Computed values

When one impact of a neutral 35 eV Ar atom on bare Mo(110) (incident along the normal, aimed at a point 0.1 Å from the middle of the widest gap between the top atoms, on a line that passes 1.56 Å from Mo at the top and 1.72 Å from Mo at the top, slab at 0 K, depths below the host's highest atom, negative above it) is calculated with r²SCAN molecular dynamics (remark: one trajectory, not a mean), the gain in potential energy (at 1 fs) is -0.03 eV, the gain in potential energy (at 6 fs) is 0.04 eV, the gain in potential energy (at 11 fs) is 0.40 eV, the gain in potential energy (at 16.1 fs) is 1.58 eV, the gain in potential energy (at 21.3 fs) is 5.42 eV and the gain in potential energy (at 27.1 fs) is 14.84 eV.
When the recoil ejection of H2O from the surface of SiO2(101) (α-cristobalite) with 4.9 single silanols/nm², post-modified with 1.2 HCl/nm² (kick along the outward normal to the group H2O as a whole, which has 1 O-Si bond to the surface and whose O lies 1.40 Å below the highest atom, 1.63 nm² cell at 0 K, one trajectory after a recoil of 7.274 eV) is calculated with r²SCAN molecular dynamics (remark: may be off, as the trajectory didn't conserve energy well), the gain in potential energy (at 98.76 fs) is 5.53 eV and the gain in potential energy (at 121.21 fs) is 5.61 eV.
We ran r²SCAN molecular dynamics on one impact of a neutral 50 eV Ar atom on β-Si3N4(0001) slab carrying 6.0 OH and 6.0 NH per square nanometer (incident along the normal, on a line that passes 1.51 Å from H 1.1 Å above the top and 0.44 Å from H 0.5 Å above the top, slab at 0 K, depths below the host's highest atom, negative above it) (remark: one trajectory, not a mean) and found that its gain in potential energy (at 34.1 fs) is 31.93 eV, its gain in potential energy (at 68 fs) is 32.30 eV, its gain in potential energy (at 101.6 fs) is 21.73 eV, its gain in potential energy (at 138.4 fs) is 17.33 eV, its gain in potential energy (at 161.6 fs) is 17.74 eV and its gain in potential energy (at 201.9 fs) is 15.07 eV.
When the recoil ejection of F from the surface of (110)-oriented Si slab with one Si-H bond per top atom, to which 4.8 HF per nm² is then added (kick along the outward normal to the F atom, which has 1 F-Si bond to the surface and is outermost, 1.25 nm² cell at 0 K, one trajectory after a recoil of 8.576 eV) is calculated with r²SCAN molecular dynamics, the gain in potential energy (at 6 fs) is 1.77 eV, the gain in potential energy (at 13.03 fs) is 3.69 eV, the gain in potential energy (at 20.03 fs) is 4.81 eV, the gain in potential energy (at 30.53 fs) is 5.74 eV, the gain in potential energy (at 41.03 fs) is 6.29 eV and the gain in potential energy (at 54.53 fs) is 6.63 eV.
When the recoil ejection of HfCl2 from the surface of rearranged form of bare monoclinic HfO2(001), then modified (added HCl: 5.7 per nm²) (kick along the outward normal to the group HfCl2 as a whole with ligands that it shared with its neighbours, which has 5 Hf-O and 1 Cl-Hf bonds to the surface and whose Hf lies 2.20 Å below the highest atom, 1.06 nm² cell at 0 K, one trajectory after a recoil of 10.75 eV) is calculated with r²SCAN molecular dynamics (remark: may be off, as the trajectory didn't conserve energy well), the gain in potential energy (at 317.39 fs) is 7.58 eV, the gain in potential energy (at 498.89 fs) is 7.22 eV and the gain in potential energy (at 601.79 fs) is 7.23 eV.